First-principles data

1. H interstitial in 5:1:3 (In:Ga:Zn) amorphous In-Ga-Zn oxide, charge +1, hydroxyl O bonded to In at 2.19, 2.21 and 2.44 Å, next O at 2.44 Å from H: r2SCAN meta-GGA (remark: a learned potential made the glass; this method's wavenumbers just missed their lab check) ω(O-H), harmonic stretch 3718 cm-1, O–H distance 0.966 Å, q_Bader(H) 0.55 e
2. H_i defect in amorphous In-Ga oxide, cation ratio In:Ga = 2:1, charge +1 (hydroxyl), O–In bond lengths 2.03 and 2.17 Å, H to next O 2.3 Å: r2SCAN meta-GGA (remark: a learned potential made the glass; this method's wavenumbers just missed their lab check) ω(O-H), harmonic stretch 3684 cm-1, O–H distance 0.969 Å, q_Bader(H) 0.58 e
3. interstitial H in amorphous In-Zn oxide (In:Zn = 5:1), charge -1, as a hydroxyl whose O is bonded to Zn at 1.91 Å, In at 2.10 Å, with the next O 1.56 Å from H: r2SCAN meta-GGA (remark: a learned potential made the glass; this method's wavenumbers just missed their lab check) ω(O-H), harmonic stretch 2834 cm-1, O–H distance 1.005 Å, q_Bader(H) 0.62 e
4. H_i defect in amorphous In-Ga oxide, cation ratio In:Ga = 3:1, charge -1, hydroxyl O bonded to In at 2.18, 2.23 and 2.30 Å, next O at 1.68 Å from H: r2SCAN meta-GGA (remark: a learned potential made the glass; this method's wavenumbers just missed their lab check) ω(O-H), harmonic stretch 3110 cm-1, O–H distance 0.994 Å, q_Bader(H) 0.61 e
5. interstitial H in amorphous InGaZnO4 (cooled at 270 K/ps), charge -1, as a hydroxyl whose O is bonded to Zn at 1.94 Å, Ga at 2.13 Å, In at 2.39 Å, with the next O 1.71 Å from H: r2SCAN meta-GGA (remark: a learned potential made the glass; this method's wavenumbers just missed their lab check) ω(O-H), harmonic stretch 3197 cm-1, O–H distance 0.991 Å, q_Bader(H) 0.60 e
6. H interstitial in 3:1:2 (In:Ga:Zn) amorphous In-Ga-Zn oxide, charge +1, hydroxyl O bonded to In at 2.20, 2.23 and 2.27 Å, next O at 1.68 Å from H: r2SCAN meta-GGA (remark: a learned potential made the glass; this method's wavenumbers just missed their lab check) ω(O-H), harmonic stretch 3042 cm-1, O–H distance 0.999 Å, q_Bader(H) 0.62 e
7. interstitial H in amorphous In-Zn oxide (In:Zn = 1:1), charge -1, as a hydroxyl whose O is bonded to Zn at 1.99 Å, In at 2.20 Å, In at 2.27 Å, with the next O 1.48 Å from H: r2SCAN meta-GGA (remark: a learned potential made the glass; this method's wavenumbers just missed their lab check) ω(O-H), harmonic stretch 2580 cm-1, O–H distance 1.023 Å, q_Bader(H) 0.60 e
8. H interstitial in 1:4:1 (In:Ga:Zn) amorphous In-Ga-Zn oxide, q = -1, hydroxyl with O–Zn = 2.01 Å and O–In = 2.16 Å, next O at 2.35 Å from H: r2SCAN meta-GGA (remark: a learned potential made the glass; this method's wavenumbers just missed their lab check) ω(O-H), harmonic stretch 3737 cm-1, O–H distance 0.966 Å, q_Bader(H) 0.58 e
9. H interstitial in 3:1:1 (In:Ga:Zn) amorphous In-Ga-Zn oxide, charge -1 (hydroxyl), O–In bond lengths 2.25 and 2.37 Å, H to next O 2.78 Å: r2SCAN meta-GGA (remark: a learned potential made the glass; this method's wavenumbers just missed their lab check) ω(O-H), harmonic stretch 3704 cm-1, O–H distance 0.968 Å, q_Bader(H) 0.54 e
10. H interstitial in 4:1:1 (In:Ga:Zn) amorphous In-Ga-Zn oxide, q = -1, hydroxyl with O–Zn = 1.99 Å and O–In = 2.09 Å, next O at 1.64 Å from H: r2SCAN meta-GGA (remark: a learned potential made the glass; this method's wavenumbers just missed their lab check) ω(O-H), harmonic stretch 2959 cm-1, O–H distance 1.002 Å, q_Bader(H) 0.63 e
11. interstitial H in amorphous In-Ga-Zn oxide (In:Ga:Zn = 2:1:3), charge -1, as a hydroxyl whose O is bonded to Zn at 1.93 Å, Zn at 2.08 Å, Zn at 2.14 Å, with the next O 1.81 Å from H: r2SCAN meta-GGA (remark: a learned potential made the glass; this method's wavenumbers just missed their lab check) ω(O-H), harmonic stretch 3495 cm-1, O–H distance 0.976 Å, q_Bader(H) 0.59 e
12. interstitial H in amorphous Ga-Zn oxide (Ga:Zn = 1:5), charge -1, as a hydroxyl whose O is bonded to Ga at 1.93 Å, Zn at 2.12 Å, Zn at 2.37 Å, with the next O 1.99 Å from H: r2SCAN meta-GGA (remark: a learned potential made the glass; this method's wavenumbers just missed their lab check) ω(O-H), harmonic stretch 3438 cm-1, O–H distance 0.979 Å, q_Bader(H) 0.59 e
13. H_i defect in amorphous In-Zn oxide, cation ratio In:Zn = 1:3, charge -1, hydroxyl O bonded to In at 2.25, 2.27 and 2.34 Å, next O at 1.82 Å from H: r2SCAN meta-GGA (remark: a learned potential made the glass; this method's wavenumbers just missed their lab check) ω(O-H), harmonic stretch 3165 cm-1, O–H distance 0.994 Å, q_Bader(H) 0.61 e
14. H interstitial in 1:2:1 (In:Ga:Zn) amorphous In-Ga-Zn oxide, charge +1 (hydroxyl), O–Zn bond length 2.06 Å, O–In 2.20 and 2.32 Å, H to next O 1.79 Å: r2SCAN meta-GGA (remark: a learned potential made the glass; this method's wavenumbers just missed their lab check) ω(O-H), harmonic stretch 3367 cm-1, O–H distance 0.983 Å, q_Bader(H) 0.59 e
15. interstitial H in amorphous In-Ga-Zn oxide (In:Ga:Zn = 1:3:2), charge -1, as a hydroxyl whose O is bonded to Ga at 1.84 Å, Zn at 2.15 Å, In at 2.64 Å, with the next O 1.71 Å from H: r2SCAN meta-GGA (remark: a learned potential made the glass; this method's wavenumbers just missed their lab check) ω(O-H), harmonic stretch 3162 cm-1, O–H distance 0.994 Å, q_Bader(H) 0.63 e
16. interstitial H in amorphous Ga-Zn oxide (Ga:Zn = 1:2), charge -1, as a hydroxyl whose O is bonded to Zn at 1.93 Å, Zn at 1.97 Å, with the next O 1.97 Å from H: r2SCAN meta-GGA (remark: a learned potential made the glass; this method's wavenumbers just missed their lab check) ω(O-H), harmonic stretch 3583 cm-1, O–H distance 0.971 Å, q_Bader(H) 0.58 e